First-principles data

Ag₂B₂S₃Se (C2), ordered, space group C2, 54% unlike pairs by HSE06 (remark: doubtful: a label or description may not fit the structure that was computed) => ΔE relative to the C2 ordered structure (46% unlike pairs) -0.115 meV/atom